r2SCAN+rVV10 gives C8H18Cl4Si2 (P-1) an electron mass 4° off the [101] direction of 0.65 m₀, an electron mass 24° off the [011] direction of 3.8 m₀ and an electron mass 26° off the [11−1] direction of 7.1 m₀.
r2SCAN+rVV10 predicts that C7H6MnN4O2 (P21/c) has an effective mass of electrons at an angle of 2° to the crystallographic a axis of 1.9 m₀, an electron effective mass at 2° from c* of 3.6 m₀ and an electron m* (∥ b) of 20 m₀.
r²SCAN gives LaTm3S6 (P21/m) an electron m* (∥ b) of 0.43 m₀, an electron mass 12° off the [101] direction of 0.83 m₀ and an electron mass 13° off the [10−1] direction of 1.3 m₀.
r2SCAN+rVV10 predicts that C27H28AsI2PPd (No. 1) has an electron effective mass me* at 12° from c of 5.6 m₀, an electron mass 14° off the [111] direction of 12 m₀ and an electron mass 15° off the [1−10] direction of 48 m₀.
r2SCAN+rVV10 gives CsNaTcBr6 (No. 163) an in-plane (ab) electron effective mass of 9.0 m₀.
r2SCAN+rVV10 predicts that Cs2BaIn2Br6 (No. 12) has an electron eff. mass (2° off the (100) normal) of 0.37 m₀, an electron effective mass me* at 2° from c of 2.2 m₀ and an electron m* (∥ b) of 6.4 m₀.
r²SCAN predicts that BiAm3Sn4O14 (No. 166) has an in-plane (ab) electron effective mass of 10 m₀ and an electron effective mass along c of 4.1 m₀.
r2SCAN+rVV10 gives alfredopetrovite (Al2(SeO3)3·6H2O) an in-plane (ab) electron effective mass of 12 m₀ and an electron effective mass along c of 6.8 m₀.
r²SCAN predicts that BaMg2(PO4)2 (No. 148) has an in-plane (ab) electron effective mass of 0.45 m₀ and an electron effective mass along c of 0.45 m₀.
r2SCAN+rVV10 gives C6H16F4N2Si (No. 4) an electron mass 5° off the [101] direction of 1.1 m₀, an electron mass 7° off the [10−1] direction of 1.4 m₀ and an electron m* (∥ b) of 2.0 m₀.
r2SCAN+rVV10 gives Sc2TeS2 (No. 71) an electron effective mass along c of 0.45 m₀, an electron m* (∥ b) of 0.75 m₀ and an effective electron mass in the a direction of 1.0 m₀.
r2SCAN+rVV10 gives BiInSe (No. 62) an electron m* (∥ b) of 0.11 m₀, an electron effective mass along c of 0.11 m₀ and an effective electron mass in the a direction of 0.19 m₀.